We ran r2SCAN+rVV10 on C6H6OS4 (#9) and found that its electron effective mass is 4.00 electron masses.

We ran r²SCAN on the 121Sb Mössbauer spectrum of Zr2OsPtSb2 (I-42d) and found that its isomer shift against InSb (Sb) is 2.51 mm/s, its quadrupole coupling (Sb) is 3.31 mm/s, its field gradient Vzz (Sb) is -7.55 ×10²¹ V/m² and its field gradient's asymmetry (Sb) is 0.82.

When L12 CrPd3 is calculated with r²SCAN, the field gradient Vzz (Cr) is 0.00 ×10²¹ V/m², the field gradient Vzz (Pd) is -3.97 ×10²¹ V/m², the field gradient's asymmetry (Pd) is 0.00, the quadrupole coupling size (Pd) is 63.3 MHz and the highest NQR line (Pd) is 19.0 MHz.

When BaMnSn2Se4 (Cmcm) is calculated with r2SCAN+rVV10, the field gradient Vzz (Ba) is 2.98 ×10²¹ V/m², the field gradient's asymmetry (Ba) is 0.91, the quadrupole coupling size (Ba) is 17.0 MHz, the highest NQR line (Ba) is 9.59 MHz, the field gradient Vzz (Mn) is 0.53 ×10²¹ V/m² and the field gradient's asymmetry (Mn) is 0.36.

When KUNbO6 (Pnma) is calculated with r²SCAN, the hole mass (along c) is 3.9 m_e, the hole mass (along b) is 3.9 m_e and the hole mass (along a) is 6.0 m_e.

We ran r²SCAN on MnZn2H5 (Imm2) and found that its field gradient Vzz (Mn) is 2.67 ×10²¹ V/m², its field gradient's asymmetry (Mn) is 0.55, its quadrupole coupling size (Mn) is 21.3 MHz, its highest NQR line (Mn) is 6.08 MHz, its field gradient Vzz (Zn) is -9.52 ×10²¹ V/m² and its field gradient's asymmetry (Zn) is 0.77.

When Ti2MnCoPt2Al2 (P-4m2) is calculated with r²SCAN (remark: metallic, and in good metals electrons carry most of the heat), the bulk over shear modulus is 1.90, the longitudinal sound speed is 5.80 km/s, the transverse sound speed is 3.23 km/s, the mean sound speed is 3.59 km/s, the Debye temperature is 446 K and the minimum lattice thermal conductivity is 1.2 W/(m K).

We ran r2SCAN shifted to the HSE06 gap on BaCaZnS3 (#63) and found that its refractive index at 589 nm (along a) is 2.30, its refractive index at 589 nm (along b) is 2.28 and its refractive index at 589 nm (along c) is 2.27.

When La2TaN3 (C2/c) is calculated with r²SCAN, the mean Bader basin volume (La) is 20.2 Å³, the mean Bader basin volume (Ta) is 13.8 Å³ and the mean Bader basin volume (N) is 15.1 Å³.

We ran r²SCAN on Y3PdGa3Si2 (#189) and found that its mean interband ε2 from 800 to 2500 nm is 23.

We ran r2SCAN+rVV10 on Ba6ZrS8 (#225) and found that its mean Bader charge (Ba) is 1.47 e, its mean Bader charge (Zr) is 2.24 e and its mean Bader charge (S) is -1.39 e.

When Mg2Au2Sn (#127) is calculated with r²SCAN, the states at the Fermi level is 0.27 per eV per atom.

We ran r²SCAN on MgTaNiIr (F-43m) and found that its nearest neighbours (Mg–Ir) is 2.68 Å, its nearest neighbours (Mg–Ni) is 2.68 Å and its nearest neighbours (Ta–Ni) is 2.68 Å.

When Zr2PtSi2 (Immm) is calculated with r²SCAN, the volume is 16.9 Å³ per atom.

When SrLaCuTe3 (#62) is calculated with r2SCAN+rVV10, the mean Bader basin volume (Sr) is 20.8 Å³, the mean Bader basin volume (La) is 22.8 Å³, the mean Bader basin volume (Cu) is 16.9 Å³ and the mean Bader basin volume (Te) is 43.0 Å³.

When Ba4PI3 (#65) is calculated with r2SCAN+rVV10, the nearest neighbours (Ba–P) is 3.15 Å and the nearest neighbours (Ba–I) is 3.45 Å.

When MgNi2RuC (#123) is calculated with r²SCAN, the formation energy is -0.11 eV per atom.

We ran r²SCAN on Nb2PdSi2 (#12) and found that its elastic constant (C44) is 119 GPa, its elastic constant (C55) is 90.4 GPa, its elastic constant (C66) is 104 GPa, its elastic constant (C15) is 28.0 GPa, its elastic constant (C25) is -2.9 GPa and its elastic constant (C35) is -3.2 GPa.

When Ni2GaSeS2 (P1) is calculated with r²SCAN, the bulk over shear modulus is 2.45, the longitudinal sound speed is 4.78 km/s, the transverse sound speed is 2.45 km/s, the mean sound speed is 2.75 km/s, the Debye temperature is 308 K and the minimum lattice thermal conductivity is 0.77 W/(m K).

When Ag4BiF8 (#166) is calculated with r²SCAN, the spin polarisation of current is -100 %.

When La2PtAg (#11) is calculated with r²SCAN, the volume is 26.9 Å³ per atom.

When Sr2Au5Zn5 (#47) is calculated with r²SCAN, the volume is 19.7 Å³ per atom.

When BaLuCuFeO5 (#99) is calculated with r2SCAN+U, the energy above hull is 5 meV/atom and the density is 7.43 g/cm³.

When FrVP2S7 (#5) is calculated with r2SCAN+rVV10, the energy above hull is 0.0 meV/atom, the density is 3.34 g/cm³ and the formation energy with spin-orbit coupling is -0.775 eV/atom.